{"compound": "LaTe in contact with 3C-SiC(110)", "method": "r2SCAN with HSE06 band edges", "remark": "this method failed its lab check", "n-type SBH [eV]": 0.80, "p-type SBH [eV]": 1.42}
{"compound": "Al3Sc(111) in contact with MgF2(110)", "method": "r2SCAN+rVV10 with HSE06 band edges", "n-type SBH [eV]": 2.26}
{"compound": "P63mc CdSe(11-20) on I41/a AgTcO4(112)", "method": "r2SCAN+rVV10", "separation work [J/m2]": 0.64, "shortest interatomic distance across the interface [Å]": 2.44, "interface dipole potential step ΔV [eV]": -0.42}
{"compound": "Au(111) in contact with MoN(10−11)", "method": "r2SCAN+rVV10", "ideal work of separation (W_sep) [J/m2]": 2.39, "work of adhesion (capped at twice the metal surface energy) [J/m2]": 2.39, "contact angle [deg]": 17, "film–substrate separation [Å]": 2.19}
{"compound": "crystalline Ir3Mg on amorphous Al2O3 with 7 O/nm² between them", "method": "r2SCAN", "remark": "a learned potential made the glass", "vacuum WF of the gate electrode with the dielectric removed [eV]": 4.166, "W_sep (unrelaxed) [J/m2]": 2.572}
{"compound": "Fe substituting for Ga or In at the In0.5Ga0.5As/InP(001) interface", "system": "1.43×10¹⁴ per cm²", "method": "r2SCAN", "relative energy (In site in bulk-like InP vs. main interface site) [eV]": 0.04, "energy for In-site substitution in the seventh InP atomic plane with respect to the main interfacial site [eV]": 0.04, "ΔE vs. main interface site (In site, 3rd atomic layer of InP) [eV]": 0.00, "energy with respect to the main interfacial site when replacing indium in the first atomic layer of InP [eV]": 0.02, "dopant energy on the Ga lattice site in the second In0.5Ga0.5As atomic layer from the interface, relative to the primary interface site [eV]": 0.06, "relative energy (In site in bulk-like In0.5Ga0.5As vs. main interface site) [eV]": 0.10}
{"compound": "In_Si at the TiSi(010)/Si(110) interface", "system": "1.59×10¹⁴ per cm²", "method": "r2SCAN", "remark": "an idealized interface; this method failed its lab check", "electron barrier change due to interface doping, ΦBn(doped) − ΦBn(clean) [eV]": 0.04}
{"compound": "Mo(110) in contact with Zr-ended ZrB2(0001)", "method": "r2SCAN+rVV10", "ideal work of separation (W_sep) [J/m2]": 4.67, "work of adhesion (capped at twice the metal surface energy) [J/m2]": 4.67, "contact angle [deg]": 67, "film–substrate separation [Å]": 2.57}
{"compound": "InTe(110) (Fm-3m)/Ca2Nb2O7(110) (Fd-3m) contact", "method": "r2SCAN+rVV10 with HSE06 band edges", "remark": "this method failed a lab check: a barrier's change between two metals on one substrate", "n-type SBH [eV]": 0.20, "p-type SBH [eV]": 2.73}
{"compound": "CaO(100) (Fm-3m) deposited on CdAs2(100) (I4122)", "method": "r2SCAN+rVV10 with HSE06 band edges", "valence band discontinuity ΔEv (positive if higher in the film) [eV]": -2.23, "conduction band discontinuity ΔEc (positive if higher in the film) [eV]": 2.18}
{"compound": "PbF4(001) (I4/mmm) deposited on LiO(10-12) (P63/mmc)", "method": "r2SCAN+rVV10 with HSE06 band edges", "valence band discontinuity ΔEv (positive if higher in the film) [eV]": -2.75, "conduction band discontinuity ΔEc (positive if higher in the film) [eV]": -3.36}
{"compound": "Cu as an interstitial at the interface of NiSi(101) on Si(111)", "system": "1.95×10¹⁴ per cm²", "method": "HSE06", "remark": "another sort of site lies lower; a lone dopant may differ; an idealized interface; the same calculation in r2SCAN failed its lab check", "energy change on moving the impurity from bulk silicon to the interface [eV]": -1.83, "impurity segregation energy (interface minus bulk NiSi) [eV]": -1.90, "partition energy in NiSi relative to Si [eV]": 0.07, "electron barrier change due to interface doping, ΦBn(doped) − ΦBn(clean) [eV]": 0.13}
{"compound": "R-3c AlF3(11-20) on C2/c Bi2Se3O10(110)", "method": "r2SCAN+rVV10", "separation work [J/m2]": 0.76, "shortest interatomic distance across the interface [Å]": 1.85, "interface dipole potential step ΔV [eV]": 2.15}
{"compound": "1L-PtSSe/1L-MoSTe", "method": "r2SCAN+rVV10 with HSE06 band edges", "remark": "this method failed a lab check: barrier for holes", "valence band discontinuity ΔEv (positive if higher in the bottom layer) [eV]": 1.189}
{"compound": "Pt3Co–a-ZrO2 interface", "method": "r2SCAN", "remark": "a learned potential made the glass; this method failed a lab check: effective work function on HfO₂", "Φm,eff [eV]": 4.946}
{"compound": "W(110) on ScPO4(100) (zircon structure)", "method": "r2SCAN+rVV10 with HSE06 band edges", "n-type SBH [eV]": 2.07}